Simulation summary

Crystal & Space group & Theory & Result & measured \\
\hline
Rb2NaVS4 & Fddd & r²SCAN+rVV10 & energy above hull 45 meV/atom; cohesive energy 3.81 eV/atom; density 2.60 g/cm³ & - \\
CoO$_8$S$_2$ & P1, #1 & r²SCAN+U & volume 13.0 Å³ per atom & - \\
Cu$_3$La$_2$Pt & Fmmm, #69 & DFT (r2SCAN) & mean Bader charge (La) 1.52 e; mean Bader charge (Pt) -1.43 e; mean Bader charge (Cu) -0.54 e & - \\
C$_8$H$_8$BrNO$_4$S & P-1, #2 & r²SCAN+rVV10 & distance to the next valence band 0.09 eV & - \\
Ni$_6$SbW & Pmm2, #25 & DFT (r2SCAN) & interband ε2 (3 eV) 17; interband ε2 (5 eV) 8.7 & - \\
HgK$_2$SiTe$_4$ & I-42m, #121 & hybrid DFT (HSE06) & calculated band gap 1.40 eV & - \\
FeO$_6$OsRa & P312, #149 & r²SCAN+U & mean Bader basin volume (Ra) 29.5 Å³; mean Bader basin volume (Fe) 7.7 Å³; mean Bader basin volume (Os) 9.8 Å³; mean Bader basin volume (O) 15.2 Å³ & - \\
NSnTi$_5$ & Immm, #71 & DFT (r2SCAN) & volume 15.3 Å³ per atom & - \\
BaS$_2$Tl$_2$ & R-3m, #166 & r²SCAN+rVV10 & distance to the next valence band 1.23 eV & - \\
CsRbCu2Se2 & P21/m & r²SCAN+rVV10 shifted to the HSE06 gap & refractive index at long wavelengths 2.06; electronic permittivity 4.25; refractive index at 589 nm 2.24; birefringence at long wavelengths 0.400; birefringence at 589 nm 0.670; onset of direct absorption at 1 per μm 2.63 eV & - \\
Ag$_3$Ba$_2$Pd & Fmmm, #69 & DFT (r2SCAN) & unscreened plasma energy of free electrons 3.78 eV; least unscreened plasma energy over polarisations 2.98 eV; lowest plasmon 7.53 eV; plasmonic quality −ε1/ε2 at 633 nm 0.17; sunlight absorbed by an opaque piece 50 %; daylight through a 10 nm film 41 % & - \\
B$_4$CrTi$_3$ & Pmmm, #47 & DFT (r2SCAN) & net magnetic moment 0.16 μB per atom & - \\
AuSeTl & Imma, #74 & r²SCAN+rVV10 & plasma frequency 0.62 eV; rms Fermi velocity 3.50 ×10⁵ m/s; resistivity times mean free path 540 ×10⁻¹⁶ Ω m²; lowest plasma frequency 0.56 eV; highest plasma frequency 0.69 eV; resistivity times mean free path along best axis 465 ×10⁻¹⁶ Ω m² & - \\
Ag$_4$Ca$_3$Mg & P4/mmm, #123 & DFT (r2SCAN) & electrons per atom (filled shells, Ag 4d) 9.9; band centre from the Fermi level (filled shells, Ag 4d) -5.11 eV & - \\
Se$_2$TeY$_2$ & Immm, #71 & r²SCAN+rVV10 & electron mass (along a) 0.21 m_e; electron mass (along c) 0.59 m_e; electron mass (along b) 1.3 m_e & - \\
NiSi$_4$Zr$_4$ & C2/m, #12 & DFT (r2SCAN) & formation energy -0.96 eV per atom & - \\
CrV4S8 & P63/mmc & DFT (r2SCAN) & mean electron effective mass 3.90 electron masses & - \\
AcBaLiO$_3$ & Cmcm, #63 & DFT (r2SCAN) & volume 17.5 Å³ per atom & - \\
F$_6$GeNaRb & P312, #149 & DFT (r2SCAN) & field gradient Vzz (Rb) -3.24 ×10²¹ V/m²; field gradient's asymmetry (Rb) 0.00; quadrupole coupling size (Rb) 10.5 MHz; highest NQR line (Rb) 5.23 MHz; field gradient Vzz (Na) 0.95 ×10²¹ V/m²; field gradient's asymmetry (Na) 0.00 & - \\
V4Zn & I4/mmm & DFT (r2SCAN) & formation energy -0.02 eV per atom & - \\
Sr3Ru2Sn7 & Cmmm & DFT (r2SCAN) & volume 26.7 Å³ per atom & - \\
LaMnO$_6$SrW & I-4, #82 & r²SCAN+U & calculated band gap 1.46 eV & - \\
Fe$_5$Pt$_3$ & C2/m, #12 & DFT (r2SCAN) & formation energy -0.23 eV per atom & - \\
BiHoLi$_2$S$_4$ & P2/m, #10 & r²SCAN shifted to the HSE06 gap & refractive index at long wavelengths 2.67; electronic permittivity 7.11; refractive index at 589 nm 2.88; birefringence at long wavelengths 0.134; birefringence at 589 nm 0.172; Abbe number 10 & - \\
CrO$_4$Pd & C2/c, #15 & DFT (r2SCAN) & mean Bader basin volume (Pd) 20.6 Å³; mean Bader basin volume (Cr) 7.5 Å³; mean Bader basin volume (O) 15.0 Å³ & - \\
CaMg$_{14}$Zr & P4/mmm, #123 & DFT (r2SCAN) & unscreened plasma energy of free electrons 3.75 eV; least unscreened plasma energy over polarisations 3.50 eV; lowest plasmon 11.15 eV; plasmonic quality −ε1/ε2 at 633 nm 1.0; sunlight absorbed by an opaque piece 24 %; daylight through a 10 nm film 20 % & - \\
α-cristobalite SiO2 & P41212 & hybrid DFT (HSE06) & calculated band gap 7.51 eV & SiO2 (phase not stated): band gap = 9.0 eV (300 K) \\
Cl$_8$Na$_2$Ti$_3$ & C2/m, #12 & r²SCAN+U & magnetisation 0.073 T & - \\
normal spinel magnesium aluminum oxide & - & DFT (r2SCAN) & electron density of states mass 0.40 m_e; effective density of conduction states at 300 K 6.2e+18 per cm³; distance to the next conduction band 2.79 eV; hole mass 3.7 m_e; hole density of states mass 16 m_e; effective density of valence states at 300 K 1.6e+21 per cm³ & - \\
Ca$_2$P$_3$Pd$_6$ & P-62m, #189 & DFT (r2SCAN) & volume 17.2 Å³ per atom & - \\
MgP$_4$Si$_2$Sr & I-4, #82 & DFT (r2SCAN) & elastic constant (C16) -1.5 GPa & - \\
BaHg & Pm-3m, #221 & DFT (r2SCAN) & formation energy -0.59 eV per atom & - \\